Relaxed structures from a DFT study of interstitial C near the interface of Al2O3 on 4H-SiC(0001)

They can include metastable forms and reference structures, such as a clean host or a free molecule. Learned potentials proposed many of the starting structures, and made any amorphous part.

A periodic cell (Al50C76H4O81Si75, charge +2), relaxed in r2SCAN:
286
Lattice="11.0974 0 0 -0.4268 11.0892 0 0.2194 0.2714 24.2736" pbc="T T T"
C 8.164 0.772 0.114
C 4.271 4.402 0.134
C 10.309 3.054 0.206
C 7.301 3.722 0.202
C 6.475 6.63 0.205
C 0.415 8.184 0.188
C 5.572 9.601 0.171
C 0.037 0.054 0.274
C 5.164 1.489 0.302
C 2.193 2.281 0.305
C 1.275 5.203 0.339
C 3.415 7.485 0.259
C 8.657 8.885 0.255
C 2.574 10.441 0.262
C 9.445 5.955 0.42
Si 4.735 6.157 0.7
Si 6.474 0.239 0.785
Si 0.438 1.804 0.841
Si 8.591 2.495 0.773
Si 5.598 3.243 0.815
Si 1.677 6.993 0.809
Si 6.877 8.376 0.773
Si 8.981 10.655 0.839
Si 3.476 1.036 0.944
Si 2.613 3.987 0.896
Si 7.717 5.423 0.885
Si 3.91 9.181 0.88
Si 0.857 9.869 0.86
Si 10.688 4.713 1.028
Si 9.898 7.675 0.973
C 6.458 0.28 2.718
C 0.472 1.768 2.749
C 8.588 2.506 2.719
C 5.591 3.253 2.742
C 2.587 3.929 2.73
C 4.732 6.2 2.679
C 6.895 8.417 2.706
C 9.009 10.645 2.746
C 3.459 1.022 2.799
C 7.719 5.455 2.786
C 1.737 6.941 2.753
C 9.875 7.686 2.84
C 3.881 9.179 2.772
C 0.901 9.897 2.763
C 10.708 4.724 2.874
Si 3.021 5.665 3.111
Si 5.181 7.936 3.336
Si 1.741 0.535 3.393
Si 9.851 1.281 3.375
Si 6.884 2.012 3.355
Si 3.904 2.743 3.384
Si 0.883 3.469 3.408
Si 8.984 4.218 3.422
Si 6.01 4.978 3.376
Si 8.152 7.189 3.397
Si 2.177 8.68 3.39
Si 10.285 9.425 3.406
Si 7.306 10.148 3.364
Si 4.338 10.89 3.395
Si 0.05 6.461 3.451
C 2.952 5.306 4.977
C 1.747 0.567 5.293
C 9.851 1.296 5.285
C 6.875 2.04 5.271
C 3.913 2.724 5.289
C 0.869 3.478 5.305
C 9.01 4.247 5.316
C 6.01 5.008 5.298
C 0.066 6.482 5.348
C 8.155 7.21 5.301
C 5.212 8 5.263
C 2.174 8.756 5.298
C 10.287 9.441 5.304
C 7.311 10.179 5.274
C 4.33 10.901 5.291
C 3.17 6.293 5.728
Si 6.459 0.315 5.919
Si 3.468 1.004 5.929
Si 0.443 1.754 5.94
Si 8.573 2.524 5.933
Si 5.611 3.266 5.932
Si 7.752 5.484 5.939
Si 9.844 7.725 5.943
Si 6.92 8.479 5.932
Si 3.905 9.203 5.939
Si 0.873 9.965 5.941
Si 9.005 10.67 5.928
Si 2.555 3.749 5.979
Si 10.715 4.743 5.959
Si 5.013 6.358 6.074
Si 1.59 7.207 6.101
C 6.446 0.307 7.801
C 3.463 1.049 7.808
C 0.477 1.788 7.82
C 8.571 2.53 7.819
C 5.611 3.277 7.81
C 2.618 4.015 7.811
C 10.719 4.745 7.831
C 7.742 5.497 7.82
C 9.86 7.722 7.82
C 6.878 8.451 7.82
C 3.891 9.185 7.827
C 0.901 9.922 7.826
C 9.006 10.674 7.811
C 4.783 6.247 7.897
C 1.736 6.99 7.917
Si 5.179 1.546 8.44
Si 8.14 0.802 8.455
Si 2.187 2.27 8.473
Si 10.278 3.01 8.454
Si 7.315 3.785 8.477
Si 4.342 4.495 8.466
Si 1.316 5.231 8.484
Si 9.444 5.999 8.469
Si 6.506 6.733 8.523
Si 3.473 7.484 8.514
Si 0.438 8.222 8.521
Si 8.578 8.955 8.468
Si 5.603 9.68 8.48
Si 2.607 10.424 8.475
Si 10.716 11.15 8.461
C 8.12 0.796 10.343
C 5.175 1.563 10.303
C 10.27 3.001 10.328
C 4.325 4.501 10.348
C 9.459 6.015 10.332
C 8.574 8.955 10.338
C 10.728 11.134 10.337
C 2.199 2.293 10.363
C 7.317 3.81 10.384
C 1.332 5.218 10.373
C 6.476 6.72 10.384
C 3.46 7.461 10.389
C 0.473 8.185 10.386
C 5.588 9.67 10.377
C 2.609 10.434 10.369
Si 0.474 1.779 10.926
Si 8.551 2.516 10.918
Si 8.996 10.675 10.937
Si 6.407 0.312 10.996
Si 3.49 1.074 10.974
Si 5.617 3.275 10.953
Si 2.623 4.014 10.973
Si 10.69 4.739 10.963
Si 4.767 6.23 10.983
Si 1.749 6.935 10.999
Si 9.85 7.736 10.999
Si 6.876 8.447 11.033
Si 3.884 9.187 10.992
Si 0.908 9.904 10.99
Si 7.792 5.548 11.067
H 0.519 1.741 12.397
O 10.584 4.684 12.541
H 4.738 6.188 12.47
O 6.187 0.371 12.621
O 3.624 1.158 12.64
O 8.425 2.461 12.569
O 5.59 3.2 12.615
O 2.762 4.024 12.642
O 9.742 7.909 12.643
O 6.907 8.309 12.626
O 3.776 9.281 12.633
O 0.896 9.699 12.624
O 9.072 10.756 12.564
O 8.008 5.714 12.689
O 1.825 6.882 12.651
Al 4.262 10.852 13.509
Al 3.973 2.888 13.6
Al 8.111 7.45 13.591
Al 9.353 4.13 13.68
Al 1.994 8.494 13.719
Al 10.174 9.447 13.733
Al 9.574 1.061 13.781
Al 6.9 2.367 13.766
Al 2.553 5.436 13.957
O 10.332 2.642 14.131
O 10.511 11.144 14.412
O 7.967 1.038 14.614
O 5.126 1.921 14.635
O 7.735 3.779 14.599
O 8.69 8.937 14.634
O 2.714 10.166 14.612
O 3.931 4.398 14.739
O 2.878 7.101 14.74
O 2.069 1.748 14.842
O 0.459 8.736 14.791
Al 1.125 11.12 14.884
O 1.258 4.584 14.966
Al 0.71 2.839 15.055
O 9.757 5.257 15.056
O 5.169 10.451 15.14
O 7.614 6.837 15.251
Al 7.925 5.149 15.739
Al 6.697 11.179 15.784
Al 0.129 5.519 15.989
Al 3.837 9.62 16.076
Al 8.144 8.394 16.236
Al 4.754 1.388 16.265
Al 4.449 4.415 16.424
Al 2.85 7.175 16.502
O 10.967 2.396 16.62
Al 0.381 8.623 16.62
O 0.606 10.714 16.613
O 0.989 6.896 16.658
O 6.242 4.402 16.753
O 4.538 8.007 16.823
O 6.414 1.389 16.893
O 2.32 8.898 16.857
O 7.371 10.019 16.911
O 3.486 11.129 17.032
O 4.068 2.792 17.136
O 9.706 8.464 17.15
O 8.88 5.058 17.319
O 3.262 5.546 17.27
Al 0.24 0.966 17.579
O 0.34 4.707 17.636
Al 6.866 2.959 17.678
Al 10.039 3.569 17.74
O 7.297 7.447 17.723
Al 1.928 10.465 17.856
O 8.539 2.614 18.082
Al 5.632 7.775 18.2
O 1.859 1.127 18.38
Al 1.875 5.181 18.4
Al 8.647 6.473 18.358
Al 3.297 2.136 18.578
O 0.578 9.077 18.609
O 9.672 11.207 18.55
Al 7.115 10.309 18.688
O 5.541 9.475 18.89
Al 9.894 9.08 18.963
O 10.651 2.587 19.205
O 2.392 3.574 19.203
O 6.174 3.449 19.342
Al 9.157 1.452 19.391
O 9.822 7.242 19.417
O 2.681 10.015 19.362
O 4.61 1.184 19.464
O 5.363 6.446 19.501
O 7.368 0.81 19.561
O 8.186 9.303 19.614
O 1.687 6.444 19.672
Al 4.303 10.467 19.658
O 8.138 5.501 19.765
Al 1.779 8.416 19.812
Al 6.478 5.103 19.924
Al 1.027 2.822 20.086
Al 5.955 2.021 20.42
O 3.389 8.129 20.58
Al 9.431 6.281 20.91
O 1.522 1.345 21.025
Al 4.422 6.877 21.025
O 10.207 9.678 20.966
O 9.625 1.156 21.195
O 0.667 4.165 21.16
Al 1.492 5.803 21.399
Al 8.508 9.174 21.399
O 4.511 10.329 21.428
Al 11.162 0.252 21.467
O 1.369 9.067 21.507
O 4.449 2.534 21.582
O 3.416 5.462 21.584
O 11.012 6.832 21.73
O 8.278 7.386 21.706
O 7.213 2.327 21.788
O 6.434 5.13 21.771
O 5.714 7.867 21.85
O 9.24 4.68 22.014
Al 3.027 9.318 22.008
O 7.268 10.351 21.969
Al 3.011 1.409 22.074
Al 8.265 0.933 22.363
Al 7.652 3.944 22.5
Al 6.878 6.77 22.541
Al -0.024 8.525 22.488
Al 5.749 9.59 22.467
Al 3.957 4.041 22.553
Al 10.833 4.175 22.7
O 2.753 10.94 23.021
O 0.378 0.308 23.128
O 2.6 2.787 23.115
O 3.505 8.036 23.114
O 9.349 9.128 23.122
O 1.206 5.235 23.194
H 5.365 1.76 23.48
H 9.718 6.275 23.606

A periodic cell (Al50C76H4O81Si75, charge +2), relaxed in r2SCAN:
286
Lattice="11.0974 0 0 -0.4268 11.0892 0 0.2194 0.2714 24.2736" pbc="T T T"
C 8.167 0.782 0.115
C 4.276 4.413 0.147
C 10.317 3.066 0.214
C 7.308 3.729 0.201
C 6.487 6.64 0.192
C 0.422 8.201 0.192
C 5.575 9.612 0.165
C 0.046 0.079 0.292
C 5.165 1.498 0.306
C 3.42 7.498 0.262
C 8.666 8.902 0.252
C 2.574 10.465 0.269
C 2.205 2.321 0.366
C 1.284 5.221 0.359
C 9.454 5.966 0.418
Si 4.743 6.162 0.688
Si 6.477 0.248 0.783
Si 8.598 2.504 0.774
Si 5.604 3.251 0.816
Si 1.682 7.008 0.828
Si 6.884 8.385 0.752
Si 8.987 10.671 0.845
Si 0.448 1.829 0.873
Si 7.727 5.431 0.875
Si 3.907 9.201 0.868
Si 0.861 9.885 0.873
Si 3.481 1.059 0.968
Si 2.634 4.043 0.972
Si 10.697 4.724 1.034
Si 9.903 7.688 0.97
C 4.767 6.184 2.633
C 6.46 0.281 2.718
C 8.593 2.507 2.72
C 5.601 3.247 2.741
C 6.898 8.42 2.695
C 3.463 1.052 2.822
C 0.486 1.8 2.779
C 2.623 4.027 2.838
C 7.733 5.453 2.778
C 1.714 6.961 2.751
C 9.865 7.697 2.836
C 3.878 9.206 2.759
C 0.908 9.912 2.776
C 9.009 10.655 2.756
C 10.712 4.728 2.875
Si 5.165 7.934 3.227
Si 3.045 5.794 3.292
Si 1.744 0.548 3.406
Si 9.861 1.292 3.384
Si 6.891 2.007 3.352
Si 3.911 2.782 3.413
Si 0.911 3.511 3.445
Si 8.996 4.214 3.419
Si 6.029 4.964 3.351
Si 0.037 6.465 3.436
Si 8.149 7.185 3.382
Si 2.187 8.668 3.406
Si 10.289 9.432 3.405
Si 7.301 10.144 3.359
Si 4.336 10.908 3.39
C 3.77 7.114 4.744
C 5.028 7.821 5.235
C 1.743 0.566 5.304
C 9.86 1.29 5.293
C 6.885 1.998 5.273
C 3.909 2.783 5.31
C 0.937 3.538 5.332
C 9.018 4.223 5.315
C 6.057 4.94 5.279
C 3.136 5.851 5.299
C 0.031 6.464 5.325
C 8.13 7.181 5.29
C 2.121 8.73 5.32
C 10.267 9.434 5.302
C 7.26 10.112 5.274
C 4.312 10.908 5.291
Si 6.447 0.286 5.924
Si 3.446 1.049 5.934
Si 0.471 1.787 5.943
Si 8.578 2.505 5.936
Si 5.629 3.218 5.934
Si 7.761 5.451 5.937
Si 9.843 7.714 5.934
Si 8.989 10.652 5.925
Si 2.635 3.961 5.978
Si 10.717 4.733 5.956
Si 1.658 7.034 5.984
Si 6.908 8.406 5.956
Si 3.806 9.255 5.963
Si 0.849 9.956 5.951
Si 4.899 6.068 6.096
C 6.438 0.287 7.803
C 3.457 1.043 7.811
C 0.473 1.779 7.823
C 8.567 2.512 7.822
C 5.611 3.258 7.817
C 2.622 4.01 7.834
C 10.715 4.732 7.831
C 7.735 5.476 7.816
C 1.756 6.945 7.833
C 9.852 7.702 7.806
C 6.851 8.418 7.816
C 3.882 9.168 7.823
C 0.89 9.911 7.826
C 8.992 10.656 7.806
C 4.757 6.205 7.889
Si 5.172 1.529 8.446
Si 8.133 0.786 8.457
Si 2.181 2.267 8.466
Si 10.275 2.998 8.456
Si 7.313 3.764 8.483
Si 4.33 4.46 8.498
Si 1.318 5.217 8.482
Si 9.439 5.981 8.464
Si 6.485 6.697 8.511
Si 3.453 7.452 8.485
Si 0.454 8.186 8.471
Si 8.575 8.934 8.457
Si 5.591 9.664 8.48
Si 2.59 10.42 8.473
Si 10.707 11.138 8.456
C 8.111 0.779 10.343
C 5.17 1.546 10.308
C 10.264 2.985 10.33
C 9.451 5.998 10.326
C 0.475 8.159 10.349
C 8.564 8.936 10.325
C 10.718 11.117 10.331
C 2.193 2.278 10.364
C 7.313 3.793 10.389
C 4.323 4.479 10.369
C 1.325 5.203 10.372
C 6.464 6.698 10.373
C 3.45 7.439 10.364
C 5.579 9.648 10.37
C 2.603 10.418 10.362
Si 0.468 1.761 10.924
Si 8.547 2.499 10.922
Si 8.988 10.657 10.932
Si 6.399 0.289 10.996
Si 3.483 1.06 10.975
Si 5.616 3.255 10.965
Si 2.613 3.997 10.98
Si 10.684 4.725 10.96
Si 4.758 6.216 10.979
Si 1.742 6.917 10.988
Si 9.849 7.719 10.98
Si 6.869 8.424 11.023
Si 3.872 9.165 10.98
Si 0.898 9.879 10.967
Si 7.786 5.533 11.064
H 0.51 1.72 12.395
O 10.581 4.677 12.538
H 4.723 6.2 12.467
O 6.175 0.331 12.617
O 3.62 1.139 12.641
O 8.422 2.442 12.572
O 5.587 3.182 12.625
O 2.752 4.009 12.649
O 1.826 6.872 12.64
O 9.744 7.901 12.623
O 6.906 8.292 12.615
O 3.759 9.252 12.622
O 0.886 9.672 12.601
O 9.066 10.741 12.559
O 8.005 5.704 12.685
Al 4.254 10.824 13.504
Al 3.957 2.868 13.613
Al 8.115 7.442 13.584
Al 9.355 4.131 13.684
Al 1.995 8.486 13.705
Al 10.181 9.441 13.717
Al 9.57 1.057 13.772
Al 6.899 2.373 13.781
Al 2.552 5.429 13.958
O 10.329 2.639 14.133
O 10.52 11.144 14.392
O 7.963 1.034 14.612
O 5.128 1.919 14.644
O 7.738 3.78 14.602
O 8.7 8.927 14.624
O 2.713 10.164 14.601
O 3.927 4.391 14.742
O 2.877 7.096 14.735
O 2.075 1.757 14.831
O 0.462 8.734 14.782
Al 1.129 11.125 14.878
O 1.255 4.584 14.966
Al 0.709 2.841 15.054
O 9.757 5.26 15.055
O 5.169 10.436 15.134
O 7.613 6.837 15.246
Al 7.924 5.151 15.743
Al 6.69 11.175 15.781
Al 0.128 5.522 15.992
Al 3.836 9.619 16.075
Al 8.148 8.395 16.23
Al 4.752 1.393 16.273
Al 4.448 4.416 16.427
Al 2.849 7.176 16.498
O 10.973 2.401 16.623
Al 0.382 8.626 16.611
O 0.608 10.721 16.605
O 0.988 6.899 16.656
O 6.243 4.399 16.755
O 4.537 8.008 16.824
O 2.317 8.9 16.847
O 6.414 1.386 16.896
O 7.374 10.019 16.906
O 3.484 11.13 17.026
O 4.066 2.795 17.143
O 9.71 8.47 17.147
O 8.885 5.067 17.32
O 3.261 5.548 17.27
Al 0.243 0.969 17.577
O 0.341 4.714 17.639
Al 6.864 2.957 17.684
Al 10.04 3.576 17.744
O 7.301 7.451 17.72
Al 1.928 10.465 17.853
O 8.54 2.621 18.079
Al 5.636 7.781 18.199
O 1.859 1.126 18.382
Al 1.876 5.189 18.404
Al 8.655 6.484 18.36
O 9.672 11.217 18.546
Al 3.291 2.142 18.587
O 0.583 9.088 18.606
Al 7.12 10.316 18.684
O 5.545 9.483 18.888
Al 9.9 9.092 18.961
O 10.647 2.602 19.214
O 2.388 3.581 19.205
O 6.175 3.458 19.348
Al 9.157 1.46 19.392
O 9.832 7.253 19.418
O 2.692 10.015 19.354
O 4.61 1.194 19.468
O 5.366 6.454 19.501
O 7.371 0.817 19.559
O 8.192 9.311 19.61
O 1.691 6.452 19.676
Al 4.308 10.477 19.659
O 8.145 5.513 19.767
Al 1.783 8.427 19.815
Al 6.484 5.113 19.925
Al 1.022 2.838 20.095
Al 5.942 2.037 20.433
O 3.387 8.136 20.589
Al 9.442 6.292 20.912
O 1.521 1.369 21.038
Al 4.426 6.887 21.026
O 10.212 9.699 20.966
O 9.624 1.166 21.197
O 0.677 4.181 21.172
Al 1.503 5.817 21.41
Al 8.517 9.189 21.397
O 4.512 10.339 21.429
Al 11.162 0.269 21.483
O 1.371 9.09 21.507
O 4.429 2.553 21.594
O 3.421 5.476 21.593
O 11.025 6.843 21.738
O 8.291 7.402 21.705
O 7.207 2.336 21.791
O 6.446 5.141 21.77
O 5.721 7.875 21.845
O 9.251 4.69 22.017
Al 3.028 9.336 22.012
O 7.27 10.359 21.966
Al 2.993 1.438 22.106
Al 8.263 0.942 22.364
Al 7.66 3.954 22.499
Al 6.889 6.781 22.532
Al -0.013 8.536 22.496
Al 5.752 9.597 22.462
Al 3.94 4.057 22.581
Al 10.845 4.189 22.713
O 2.752 10.961 23.029
O 0.383 0.362 23.144
O 3.511 8.056 23.117
O 9.36 9.152 23.12
O 2.606 2.81 23.169
O 1.228 5.241 23.211
H 5.356 1.762 23.485
H 9.733 6.284 23.604

A periodic cell (Al50C76H4O81Si75, charge +3, net moment 1 μB), relaxed in r2SCAN:
286
Lattice="11.0974 0 0 -0.4268 11.0892 0 0.2194 0.2714 24.2736" pbc="T T T"
C 8.164 0.783 0.112
C 4.275 4.414 0.144
C 10.314 3.069 0.213
C 7.305 3.73 0.197
C 6.484 6.639 0.187
C 0.418 8.203 0.189
C 5.573 9.612 0.163
C 0.04 0.082 0.286
C 5.162 1.498 0.304
C 3.418 7.501 0.258
C 8.664 8.904 0.251
C 2.57 10.468 0.261
C 2.202 2.32 0.36
C 1.281 5.224 0.357
C 9.452 5.968 0.417
Si 4.74 6.163 0.675
Si 6.883 8.385 0.737
Si 6.476 0.25 0.775
Si 8.595 2.505 0.767
Si 5.603 3.25 0.807
Si 1.679 7.013 0.816
Si 8.982 10.674 0.838
Si 0.443 1.831 0.864
Si 7.724 5.431 0.866
Si 3.902 9.204 0.855
Si 0.855 9.889 0.857
Si 3.478 1.059 0.961
Si 2.631 4.041 0.956
Si 10.693 4.725 1.028
Si 9.901 7.689 0.963
C 4.746 6.198 2.636
C 6.456 0.281 2.717
C 8.589 2.509 2.718
C 5.596 3.25 2.738
C 6.903 8.423 2.695
C 3.459 1.05 2.818
C 0.481 1.801 2.775
C 2.615 4.013 2.835
C 7.727 5.455 2.775
C 1.726 6.969 2.758
C 9.866 7.697 2.834
C 3.871 9.202 2.76
C 0.894 9.923 2.766
C 9.004 10.657 2.753
C 10.71 4.731 2.873
Si 3.034 5.762 3.24
Si 5.174 7.943 3.174
Si 6.89 2.008 3.349
Si 6.025 4.966 3.342
Si 1.738 0.555 3.402
Si 9.856 1.294 3.381
Si 3.913 2.775 3.409
Si 0.9 3.507 3.441
Si 8.992 4.215 3.416
Si 0.037 6.467 3.434
Si 8.152 7.182 3.379
Si 2.16 8.696 3.385
Si 10.279 9.435 3.402
Si 7.299 10.15 3.357
Si 4.333 10.909 3.386
C 3.858 7.077 4.965
C 5.023 7.83 5.229
C 1.74 0.569 5.301
C 9.858 1.291 5.291
C 6.886 1.992 5.271
C 3.911 2.781 5.308
C 0.936 3.538 5.33
C 9.023 4.221 5.313
C 6.075 4.92 5.272
C 3.139 5.896 5.27
C 0.029 6.464 5.323
C 8.13 7.179 5.288
C 2.118 8.734 5.309
C 10.263 9.435 5.299
C 7.26 10.113 5.273
C 4.311 10.91 5.288
Si 6.448 0.284 5.929
Si 3.44 1.047 5.938
Si 0.466 1.784 5.946
Si 8.578 2.503 5.939
Si 5.634 3.2 5.939
Si 7.777 5.447 5.943
Si 9.843 7.718 5.937
Si 0.842 9.961 5.947
Si 8.99 10.656 5.927
Si 2.623 3.917 5.996
Si 10.717 4.733 5.961
Si 1.634 7.06 5.995
Si 6.942 8.419 5.971
Si 3.774 9.285 5.98
Si 4.957 6.002 6.144
C 6.437 0.285 7.804
C 3.455 1.042 7.811
C 0.471 1.78 7.822
C 8.565 2.512 7.822
C 5.61 3.255 7.818
C 2.623 4.012 7.838
C 10.715 4.732 7.831
C 7.735 5.474 7.817
C 1.754 6.945 7.832
C 9.851 7.702 7.806
C 6.848 8.416 7.819
C 3.879 9.168 7.824
C 0.889 9.91 7.821
C 8.991 10.656 7.805
C 4.756 6.2 7.902
Si 8.132 0.787 8.462
Si 5.171 1.526 8.453
Si 2.177 2.26 8.475
Si 10.273 2.998 8.461
Si 7.313 3.761 8.491
Si 4.329 4.448 8.515
Si 1.313 5.218 8.488
Si 9.44 5.981 8.47
Si 6.493 6.696 8.524
Si 3.448 7.454 8.491
Si 0.45 8.189 8.477
Si 8.579 8.937 8.464
Si 5.589 9.666 8.485
Si 2.584 10.421 8.48
Si 10.705 11.138 8.46
C 8.11 0.779 10.344
C 5.168 1.544 10.309
C 10.262 2.984 10.331
C 9.448 5.998 10.327
C 0.473 8.158 10.349
C 8.563 8.937 10.327
C 10.718 11.116 10.331
C 2.191 2.277 10.365
C 7.309 3.793 10.393
C 4.32 4.477 10.378
C 1.324 5.202 10.373
C 6.463 6.698 10.377
C 3.449 7.439 10.364
C 5.577 9.647 10.368
C 2.601 10.416 10.362
Si 0.466 1.76 10.928
Si 8.544 2.499 10.928
Si 8.987 10.659 10.938
Si 6.399 0.289 11
Si 3.482 1.057 10.979
Si 5.613 3.251 10.979
Si 2.609 3.995 10.99
Si 10.681 4.724 10.964
Si 4.756 6.215 10.986
Si 1.74 6.917 10.993
Si 9.848 7.718 10.985
Si 6.868 8.427 11.027
Si 3.872 9.165 10.985
Si 0.897 9.878 10.972
Si 7.785 5.533 11.071
H 0.512 1.72 12.397
O 10.574 4.678 12.54
H 4.722 6.203 12.472
O 6.174 0.326 12.616
O 3.615 1.13 12.639
O 8.419 2.445 12.574
O 5.578 3.174 12.633
O 1.826 6.873 12.64
O 9.743 7.903 12.624
O 6.904 8.297 12.617
O 3.762 9.252 12.623
O 0.888 9.667 12.601
O 9.067 10.744 12.561
O 2.742 4.005 12.654
O 7.999 5.713 12.686
Al 4.259 10.822 13.513
Al 3.925 2.846 13.636
Al 8.112 7.448 13.589
Al 9.357 4.126 13.693
Al 1.994 8.483 13.713
Al 10.189 9.439 13.726
Al 9.574 1.054 13.78
Al 6.895 2.375 13.788
Al 2.554 5.427 13.967
O 10.334 2.637 14.131
O 10.534 11.147 14.387
O 7.963 1.034 14.612
O 5.121 1.901 14.644
O 7.737 3.781 14.603
O 8.701 8.932 14.624
O 2.716 10.168 14.601
O 3.923 4.383 14.745
O 2.879 7.095 14.735
O 2.094 1.778 14.809
O 0.463 8.723 14.783
Al 1.143 11.141 14.879
O 1.252 4.59 14.967
Al 0.713 2.849 15.053
O 9.756 5.26 15.058
O 5.176 10.425 15.134
O 7.613 6.84 15.248
Al 7.921 5.154 15.746
Al 6.694 11.171 15.78
Al 0.126 5.526 15.994
Al 3.842 9.617 16.077
Al 8.151 8.397 16.231
Al 4.759 1.392 16.282
Al 4.451 4.417 16.428
Al 2.853 7.176 16.499
O 10.982 2.401 16.618
Al 0.388 8.624 16.612
O 0.619 10.733 16.601
O 0.994 6.898 16.663
O 6.247 4.401 16.752
O 4.539 8.007 16.823
O 2.32 8.901 16.847
O 6.421 1.385 16.895
O 7.378 10.019 16.907
O 3.491 11.127 17.029
O 4.072 2.796 17.144
O 9.714 8.471 17.143
O 8.884 5.064 17.321
O 3.266 5.549 17.27
Al 0.249 0.973 17.581
O 0.34 4.714 17.639
Al 6.871 2.958 17.678
Al 10.043 3.574 17.74
O 7.306 7.453 17.721
Al 1.932 10.469 17.853
O 8.546 2.616 18.075
Al 5.64 7.782 18.194
O 1.865 1.13 18.387
Al 1.876 5.192 18.398
Al 8.658 6.483 18.358
O 9.68 11.212 18.548
Al 3.296 2.148 18.588
O 0.584 9.092 18.602
Al 7.119 10.317 18.683
Al 9.899 9.095 18.95
O 5.547 9.482 18.888
O 10.653 2.595 19.207
O 2.392 3.587 19.206
O 6.182 3.456 19.343
Al 9.161 1.457 19.387
O 9.832 7.257 19.417
O 2.691 10.016 19.356
O 4.612 1.196 19.468
O 5.369 6.451 19.494
O 7.373 0.817 19.562
O 8.195 9.316 19.61
O 1.69 6.454 19.673
Al 4.309 10.48 19.651
O 8.148 5.514 19.768
Al 1.783 8.426 19.808
Al 6.487 5.111 19.916
Al 1.027 2.838 20.088
Al 5.952 2.032 20.422
O 3.388 8.135 20.586
Al 9.442 6.293 20.907
O 1.522 1.37 21.038
Al 4.427 6.883 21.009
O 10.214 9.695 20.979
O 9.626 1.166 21.195
O 0.68 4.179 21.171
Al 1.502 5.818 21.402
Al 8.515 9.189 21.391
O 4.51 10.342 21.425
Al 11.164 0.27 21.477
O 1.372 9.087 21.504
O 4.433 2.555 21.592
O 3.42 5.48 21.594
O 11.023 6.84 21.738
O 8.292 7.403 21.706
O 7.207 2.335 21.791
O 6.443 5.138 21.767
O 5.715 7.872 21.844
O 9.25 4.69 22.018
Al 3.029 9.337 21.999
O 7.27 10.357 21.969
Al 2.999 1.44 22.095
Al 8.263 0.941 22.354
Al 7.659 3.953 22.49
Al 6.887 6.778 22.521
Al -0.02 8.538 22.479
Al 5.749 9.595 22.451
Al 3.945 4.058 22.567
Al 10.844 4.188 22.705
O 2.751 10.964 23.027
O 0.377 0.365 23.142
O 3.509 8.07 23.12
O 9.356 9.15 23.124
O 2.609 2.809 23.168
O 1.226 5.241 23.212
H 5.353 1.763 23.483
H 9.731 6.285 23.602
